Simulation summary

crystal; case; method; mean distance from N to 3 Si neighbours (for the defect's N, 64-site cell, one k-point) [Å]; net spin moment [μB]
Si; N_Si, charge state -1, C_3v symmetry; r2SCAN; 1.838; 0